Computed values

* Tl₂SBr₂Cl₄ (space group I4/mmm, no. 139): PET-OMAD-S (machine-learned potential) (remark: doubtful: the cell and its end members may not have kept one structure) alloy formation enthalpy from the Fm3̄m parent compounds Tl₂SCl₆ and Tl₂SBr₆ 2.109 meV/atom